DFT results

Task: estimate the r2SCAN meta-GGA result for tetragonal TmCrGe (No. 139) (remark: 4f moments left out).
Answer: magnetic moment 0.0 μB per atom

Task: estimate the r2SCAN meta-GGA result for hexagonal Sc2MoFe3 (No. 194).
Answer: magnetic moment 0.0 μB per atom